Formula  Case  Functional  Remark  Vertical level above valence band of monolayer WS2 (charge 0 to +1) [eV]  Relaxation energy after the vertical transition (charge 0 to +1) [eV]  Mass-weighted displacement ΔQ between the charge states (+1/0) [amu^½ Å]
interstitial H near the interface of amorphous HfO2 on monolayer WS2  4.3 Å into the amorphous HfO2 from interface 1, bonded to 1 Hf + 1 O at charge +1, bonded to 2 Hf at charge -1  HSE06+D3(BJ)  one site in one model; one charge is only metastable; this method missed its lab check; includes rebonding  -0.22  4.59  5.0